Q: What does r²SCAN+U give for βII-lithium cobalt silicate?
A: The calculated band-gap energy is 3.84 eV.

Task: estimate the r²SCAN+rVV10 result for TlSe-type InGaSe2.
Answer: elastic modulus c11 67.2 GPa, elastic modulus c12 24.6 GPa, elastic modulus c13 14.9 GPa, elastic modulus c33 92.9 GPa, elastic modulus c44 27.0 GPa and elastic modulus c66 19.3 GPa

Q: What does r²SCAN+rVV10 give for BaSrCuZn (R3m, #160)?
A: The mean Ba Bader volume is 42.5 Å³, the mean Sr Bader volume is 39.6 Å³, the mean Cu Bader volume is 27.6 Å³ and the mean Zn Bader volume is 28.4 Å³.

Q: What does DFT-r2SCAN give for LaRhAl (Pnma, #62)?
A: The atomic volume is 21.0 Å^3/atom.

Q: What does DFT-r2SCAN give for Tl3Al2(PO4)3 (Pnma, #62)?
A: The average QTAIM charge of Tl is 0.82 e, the average QTAIM charge of Al is 2.61 e, the average QTAIM charge of P is 3.89 e and the average QTAIM charge of O is -1.61 e.

Task: estimate the DFT-HSE06 result for C22H32N2O5 (P1).
Answer: calculated E_g (direct) 5.53 eV and calculated band gap with SOC 5.29 eV

Task: estimate the DFT-r2SCAN result for K6Br5Cl (C2/m, #12).
Answer: r2SCAN band gap before spin-orbit correction 5.22 eV

Task: estimate the DFT-r2SCAN result for NaNdSiS4 (P21/m, #11).
Answer: conduction-band density-of-states effective mass 1.6 m₀, conduction band effective density of states N_c at 300 K 5e+19 per cm³, energy separation to the next conduction band 0.61 eV, hole effective mass m_h* 1.0 m₀, m_h* (DOS) 1.5 m₀ and effective valence band density of states (300 K) 4.4e+19 per cm³